DFT results

Calculations on the Al–F complex (Al_Ti–F_O) in rutile titania (charge -1, spin 1/2, about C1 symmetry, nucleus: Ti with 6 O at 1.92 to 2.00 Å, 3.57 Å from the atom with the most spin, mean of 2 alike) with DFT-HSE06 (remark: hardly checked against measurements for such a metal; the orbital term is left out, and may be large) yield an axial ⁴⁷Ti hyperfine coupling b (A∥ = a + 2b) of -0.40 MHz.
Calculations on H at an interstitial site (Hᵢ) in indium(III) phosphide (charge 0, spin 1/2, about C3v symmetry, nucleus: P with 4 In at 2.55 to 2.56 Å, 6.49 Å from the atom with the most spin, mean of 3 alike) with DFT-HSE06 (remark: this charge is never the stable one) yield a net spin on the atom (in its Voronoi cell) of 0.016 electrons, a net s spin on the atom (in its PAW sphere) of 0.002 electrons and a net p spin on the atom (in its PAW sphere) of 0.007 electrons.
Calculations on the vacancy–H complex (V_O–Hᵢ) in ordered Hf₀.₅Zr₀.₅O₂ [No. 7] (2Hf+1Zr-coordinated O site (mean 2.11 Å), net spin polarization 1 μB in the +2 charge state and 0 μB in the +1 charge state, +1 state taken in its metastable configuration) with DD-r2SCAN (remark: one charge is never the lowest (negative U); the pair isn't bound at some charges; such values missed their lab check) yield a vertical emission energy if radiative (electron capture at charge +2) of 0.92 eV and a vertical photoionization energy (electron release from charge +1) of 2.79 eV.
Calculations on the gas-phase protolysis Ti(NH2)Cl3 + NH3 → Ti(NH2)2Cl2 + HCl with ωB97X-D3(BJ) yield a Ti-N distance (new bond in the first product) of 1.85 Å, a Ti-N Mayer bond order (new bond in the first product) of 1.24, a Hirshfeld charge on the Ti in the first product of 0.51 e, a H-Cl distance (new bond in the second product) of 1.28 Å and a H-Cl Mayer bond order (new bond in the second product) of 0.99.
With LC-ωPBE-D3(BJ)/SMD//B3LYP-D4, we obtain for the reaction Si(SiH₃)F₂-SiH₃ + OH⁻ (Si-Si cleavage, aqueous, Si cluster model) (no further explicit solvent waters, etchant at 1 M, associative pathway) (remark: this method missed its lab check; no saddle was found, so a constrained structure stands in for it; with so few waters the separated reactants lie too high, so the etchant seems too reactive) a Gibbs energy of the first transition state relative to the separated reactants (Si-O forms, 25 °C) of 22.3 kJ/mol.
With PBEsol on HSE06 geometries, we obtain for interstitial H (charge +1; 1.5 Å into the amorphous Al2O3 from the interface; nearest its centre are H at 0.0 Å, O at 1.0 Å and O at 1.8 Å) in a stack of Al₂O₃-covered Si(001) (remark: atoms' shifts narrowly missed their lab check; one small model of the interface) an initial-state Si 2p binding-energy shift caused by the defect (one atom 3.6 Å from the defect's centre) of 0.31 eV, an initial-state O 1s binding-energy shift caused by the defect (one atom 3.6 Å from the defect's centre) of 0.48 eV and an initial-state O 1s binding-energy shift caused by the defect (one atom 3.7 Å from the defect's centre) of 0.31 eV.
Calculations on TiF₄* → TiF₃* + F* on Al₃Ti(110), Al-terminated, 5.7 C₂H₅ nm⁻² precoverage (A = 1.4 nm²) with optB88-vdW//rev-vdW-DF2 (remark: the same calculation in rev-vdW-DF2 missed its lab check on clean surfaces' barriers; the barrier may be too high, as the path starts above the reactants' lowest state; the saddle has no imaginary mode on a rigid slab; the layer rearranges into a higher form than its reference, and a lower one may exist; any barrier to entering the layer is left out) yield an energy of the transition state relative to the gas-phase reactant of -0.05 eV.
With PBEsol ΔSCF on r2SCAN+rVV10 geometries, we obtain for a C atom (bonded to H, 2 C and Ir; one of 5 alike) of intact adsorbed (1,3-cyclohexadiene)(methylcyclopentadienyl)iridium on bare (111)-oriented iridium surface (areal coverage of 0.98 per square nanometer) (remark: its lab check passed, but had no case like this; partly dissociated, with a bond stretched by over 18%) a core-level C 1s binding energy (from the Fermi level, calibrated to one measured line) of 284.04 eV.
Calculations on S substituting for Cu at the Σ5 (210)[001] symmetric tilt grain boundary in fcc Cu (one S atom per 0.14 nm² of boundary, pulled along its normal at 0 K with the lateral lattice held, 30-site bicrystal 3.6 Å across at its narrowest with boundaries 12 Å apart, strain counted from the clean bicrystal's length) with DFT-r2SCAN (remark: less sure, as a step didn't converge; a rearranged structure's, as it gave way in part first, so it may depend much on the loading steps) yield a distance between the Cu-S neighbours that the load stretches most (at the highest stress) of 5.60 Å, a radius of the largest void, to the nearest nucleus (at the highest stress) of 2.6 Å and a largest lateral slip between neighbouring atoms (at the highest stress) of 2.8 Å.
With DFT-r2SCAN, we obtain for a Ga atom (bonded to 4 O; 3.20 Å from the defect) at an O vacancy holding one H (charge -1; as H on metal; the missing O was bonded to 2 In and 1 Ga; nearest metals Ga at 1.5 Å, In at 1.8 Å, In at 2.3 Å, Ga at 3.0 Å and Ga at 3.3 Å) in amorphous In-Ga oxide (In:Ga = 1:1) (remark: not checked against measurements; a learned potential made the glass; it may ionize in a larger cell; metals trap two of the electrons, and in HSE06 such forms are almost never as stable as charge +1; without the cell's charged background, about 0.2 eV higher per unit of positive charge; with the core hole its sign may differ) an initial-state Ga 1s binding-energy shift (relative to its element's mean in the defect-free film) of 0.08 eV and an initial-state Ga 1s binding-energy shift (relative to the same atom without the defect) of 0.18 eV.
Calculations on an ordered monolayer of the carboxylic acid C7H6O2 (R-COOH → RCOO* + H*, R = phenyl, H* on a surface anion) on bare tetragonal SrTiO3(001), TiO2-ended (packing density 3.3 molecules/nm², 1 per supercell) with rev-vdW-DF2 (remark: not checked against measurements) yield a reaction energy per molecule (from the uncoated surface and the gas, negative if favourable) of -2.45 eV and a reaction energy per area (from the uncoated surface and the gas, negative if favourable) of -8.1 eV/nm².
With DFT-HSE06, we obtain for the Y–H complex (Y_Hf–Hᵢ) in baddeleyite-type hafnium dioxide (charge -1, spin 1/2, about C1 symmetry, nucleus: H with 1 O at 0.98 Å, 1 Hf at 2.33 Å and 1 Y at 2.73 Å, part of the defect, 2.33 Å from the atom with the most spin) (remark: this charge is never the stable one) a principal ¹H hyperfine value (smallest in size) of 5.58 MHz, a principal ¹H hyperfine value (middle in size) of 6.72 MHz and a principal ¹H hyperfine value (largest in size) of 12.6 MHz.